Calculations on KNa2LaBr6 in R3 with r2SCAN+rVV10 yield a m* of holes parallel to the (001) plane of 17 m_0 and a c-axis hole effective mass of 17 m_0.